Computed values

LuCu$_{4}$Au (F$\bar{4}$3m, cubic) was studied in HSE06 hybrid DFT, where its lowest optical-branch frequency at the BZ center (negative for an imaginary mode) equals 85.53 1/cm.
4H-SnS$_{2}$ (applied [0001]–[1$\bar{1}$00] shear of +5.4%) was studied in r2SCAN+D3(BJ), where its lowest optical-branch frequency at the BZ center (negative for an imaginary mode) equals 20.73 1/cm.
W$_{2}$SiP (P4mm, tetragonal) was studied in PET-OMAD-S (machine-learned potential), where its lowest optical-branch frequency at the BZ center (negative for an imaginary mode) equals 148.1 1/cm.
LiAgAl2Te4 (I-4) was studied in PET-MAD-S 1.6 (machine-learned potential), where its lowest optical-branch frequency at the BZ center (negative for an imaginary mode) equals 42.36 1/cm.
TaNi$_{2}$B$_{4}$ (Immm, orthorhombic) was studied in r2SCAN meta-GGA, where its lowest optical-branch frequency at the BZ center (negative for an imaginary mode) equals 135.4 1/cm.
Within DFT (PBEsol), SnGe5S2Te4 (Cm) (-2% uniaxial strain along [100]) (remark: doubtful: the cells may differ in a second way, such as a distortion that only some of them made, so their differences needn't come from the stated change) is found to have a lowest optical-branch frequency at the BZ center (negative for an imaginary mode) of 41.05 1/cm.
ZrPdNiGe (F$\bar{4}$3m, cubic) was studied in HSE06 hybrid DFT, where its lowest optical-branch frequency at the BZ center (negative for an imaginary mode) equals 76.86 1/cm.
delafossite CuInO2 (R-3m) (-0.5% uniaxial strain along [0001]) was studied in r2SCAN meta-GGA, where its lowest optical-branch frequency at the BZ center (negative for an imaginary mode) equals 122.1 1/cm, its lattice thermal conductivity at 300 K, averaged over x, y and z equals 30.55 W/(m K), its phonon thermal conductivity perpendicular to the c-axis at 300 K equals 26.27 W/(m K), its κ$_{L}$ along the c axis at 300 K equals 39.10 W/(m K) and its Tr(κ$_{L}$)/3 at 300 K with zero isotopic mass variance equals 31.28 W/(m K).
Within HSE06 hybrid DFT, KHBr$_{2}$ (R$\bar{3}$m, rhombohedral) (in the unit cell of KHCl$_{2}$) is found to have a lowest optical-branch frequency at the BZ center (negative for an imaginary mode) of 73.07 1/cm.
Within DFT (PBEsol), TiTaMnNi (F$\bar{4}$3m, cubic) (in the unit cell of TiTaMnIr) is found to have a lowest optical-branch frequency at the BZ center (negative for an imaginary mode) of 147.7 1/cm.
Ta$_{2}$Co (I4/mcm, tetragonal) (-1% biaxial strain parallel to (001)) was studied in PET-OMAD-S (machine-learned potential), where its lowest optical-branch frequency at the BZ center (negative for an imaginary mode) equals 99.71 1/cm.
Within GFN1-xTB (tight binding), WMo$_{3}$SSe$_{7}$ (P3m1, trigonal) (pressure: 1.5 GPa) (remark: doubtful: it relaxed to a cell whose proportions differ from the given one's by over 8%) is found to have a lowest optical-branch frequency at the BZ center (negative for an imaginary mode) of 15.46 1/cm.
BeZn$_{4}$S$_{4}$Se (Imm2, orthorhombic) was studied in r2SCAN meta-GGA, where its lowest optical-branch frequency at the BZ center (negative for an imaginary mode) equals 63.60 1/cm, its lattice thermal conductivity at 300 K, averaged over x, y and z equals 14.17 W/(m K) and its Tr(κ$_{L}$)/3 at 300 K with zero isotopic mass variance equals 14.76 W/(m K).
Within BEEF-vdW, 2H-NbS2 (P63/mmc) (+2.4% biaxial strain in the (0001) plane, other dimensions held) is found to have a lowest optical-branch frequency at the BZ center (negative for an imaginary mode) of 19.38 1/cm.
Within PET-OMAD-S (machine-learned potential), TiSe (P63/mmc) is found to have a lowest optical-branch frequency at the BZ center (negative for an imaginary mode) of 177.0 1/cm.
Na2Ti2O5 (C2/m) was studied in r2SCAN meta-GGA, where its lowest optical-branch frequency at the BZ center (negative for an imaginary mode) equals -53.27 1/cm, its mean clamped-ion dielectric constant equals 3.442 and its mean long-wavelength refractive index equals 1.855.